[HSE06 on r²SCAN geometries] amorphous In-Zn-O with In:Zn = 1:2, O atom (bonded to 1 In and 3 Zn at 1.97 to 2.21 Å), defect-free, quenched sample 7 (remark: such values missed their lab check; a learned potential made the glass): ¹⁷O quadrupole coupling constant (C_Q) = 1.91 MHz
[LAK on r²SCAN geometries] amorphous Ga-Zn-O with Ga:Zn = 2:1, O atom (bonded to 2 Ga and 2 Zn; 2.12 Å from the defect) at interstitial H (charge +1; as a hydroxyl; nearest metals Zn at 2.4 Å, Ga at 2.4 Å, Ga at 2.5 Å, Zn at 2.6 Å and Ga at 2.7 Å) (remark: such values missed their lab check; a learned potential made the glass): ¹⁷O quadrupole coupling constant (C_Q) = -3.11 MHz
[DFT-r2SCAN] a-In–Ga–Zn–O with cation ratio In:Ga:Zn = 1:3:6, O atom (bonded to 1 In and 3 Zn; 2.94 Å from the defect) at an O vacancy with one H 4.2 Å away (charge -1; as H on metal; the missing O was bonded to 1 Ga and 3 Zn; the metals nearest to the vacant site are Zn at 1.4 Å, Zn at 1.4 Å, Zn at 1.6 Å, Zn at 3.4 Å and Zn at 3.4 Å) (remark: such values missed their lab check; a learned potential made the glass; metals trap two of the electrons, and in HSE06 such forms are almost never as stable as charge +1): ¹⁷O quadrupole coupling constant (C_Q) = -1.76 MHz, quadrupolar asymmetry parameter η_Q = 0.79
[LAK on r²SCAN geometries] a-In–Ga–Zn–O with cation ratio In:Ga:Zn = 3:2:1, O atom (bonded to 2 In and 2 Zn; 3.52 Å from the defect) at an O vacancy (charge 0; the missing O was bonded to 1 In, 2 Ga and 1 Zn; nearest metals Ga at 1.8 Å, In at 1.8 Å, Zn at 2.5 Å, Ga at 2.5 Å and Ga at 3.5 Å) (remark: such values missed their lab check; a learned potential made the glass): ¹⁷O quadrupole coupling constant (C_Q) = 2.78 MHz
[HSE06 on r²SCAN geometries] amorphous In-Zn-O with In:Zn = 2:1, O atom (bonded to 3 In and 1 Zn; 3.39 Å from the defect) at interstitial H (charge -1; as H on metal; nearest metals Zn at 1.7 Å, In at 1.9 Å, In at 2.7 Å, In at 3.1 Å and In at 3.2 Å) (remark: such values missed their lab check; a learned potential made the glass; usually not the lowest form at this charge; the sign means little, as η is near 1): ¹⁷O quadrupole coupling constant (C_Q) = 2.17 MHz
[DFT-r2SCAN] amorphous Ga-Zn-O with Ga:Zn = 1:1, O atom (bonded to 2 Ga and 2 Zn; 3.03 Å from the defect) at an O vacancy holding one H (charge +1; as H on metal; the missing O was bonded to 1 Ga and 2 Zn; nearest metals Zn at 1.6 Å, Zn at 1.9 Å, Ga at 2.8 Å, Ga at 3.2 Å and Ga at 3.4 Å) (remark: such values missed their lab check; a learned potential made the glass; includes a lasting rearrangement of the glass; the sign means little, as η is near 1): ¹⁷O quadrupole coupling constant (C_Q) = 3.03 MHz, quadrupolar asymmetry parameter η_Q = 0.93
[LAK on r²SCAN geometries] amorphous In-Ga-O with In:Ga = 1:2, O atom (bonded to 1 In and 2 Ga; 2.22 Å from the defect) at an O vacancy holding one H (charge -1; as H on metal; the missing O was bonded to 2 In and 2 Ga; nearest metals In at 1.8 Å, Ga at 2.0 Å, In at 2.1 Å, Ga at 2.5 Å and Ga at 3.7 Å) (remark: such values missed their lab check; a learned potential made the glass; metals trap two of the electrons, and in HSE06 such forms are almost never as stable as charge +1): ¹⁷O quadrupole coupling constant (C_Q) = 5.08 MHz
[HSE06 on r²SCAN geometries] a-In–Ga–Zn–O with cation ratio In:Ga:Zn = 1:1:2, O atom (bonded to 2 In and 1 Ga; 3.00 Å from the defect) at an O vacancy (charge 0; the missing O was bonded to 2 In and 2 Zn; nearest metals Zn at 1.6 Å, In at 1.9 Å, In at 2.4 Å, Zn at 2.6 Å and Ga at 3.3 Å) (remark: such values missed their lab check; a learned potential made the glass): ¹⁷O quadrupole coupling constant (C_Q) = 4.53 MHz
[LAK on r²SCAN geometries] amorphous In-Ga-Zn oxide (In:Ga:Zn = 1:4:1), O atom (bonded to 1 Ga and 2 Zn; 2.89 Å from the defect) at an O vacancy holding two H (charge 0; as two H on metals; the missing O was bonded to 3 Ga; nearest metals Ga at 2.1 Å, Ga at 2.3 Å, Ga at 2.9 Å, Zn at 3.0 Å and Ga at 3.2 Å) (remark: such values missed their lab check; a learned potential made the glass; includes a lasting rearrangement of the glass): ¹⁷O quadrupole coupling constant (C_Q) = 4.54 MHz
[HSE06 on r²SCAN geometries] amorphous In-Zn-O with In:Zn = 1:3, O atom (bonded to 1 In and 3 Zn; 3.51 Å from the defect) at interstitial H (charge +1; as a hydroxyl; nearest metals Zn at 2.4 Å, Zn at 2.4 Å, Zn at 2.6 Å, Zn at 2.6 Å and In at 2.6 Å) (remark: such values missed their lab check; a learned potential made the glass): ¹⁷O quadrupole coupling constant (C_Q) = 2.31 MHz
[DFT-r2SCAN] amorphous In-Zn oxide (In:Zn = 5:1), O atom (bonded to 1 In and 2 Zn; 2.88 Å from the defect) at interstitial H (charge -1; as H on metal; nearest metals Zn at 1.7 Å, In at 2.2 Å, In at 2.4 Å, Zn at 3.1 Å and In at 3.1 Å) (remark: such values missed their lab check; a learned potential made the glass; usually not the lowest form at this charge; includes a lasting rearrangement of the glass): ¹⁷O quadrupole coupling constant (C_Q) = 4.99 MHz, quadrupolar asymmetry parameter η_Q = 0.09
[DFT-r2SCAN] amorphous In-Ga-Zn oxide (In:Ga:Zn = 10:1:1), O atom (bonded to 4 In; 2.97 Å from the defect) at an O vacancy holding one H (charge +1; as H on metal; the missing O was bonded to 4 In; nearest metals In at 2.1 Å, In at 2.1 Å, In at 2.5 Å, In at 2.9 Å and Zn at 3.7 Å) (remark: such values missed their lab check; a learned potential made the glass): ¹⁷O quadrupole coupling constant (C_Q) = 2.65 MHz, quadrupolar asymmetry parameter η_Q = 0.88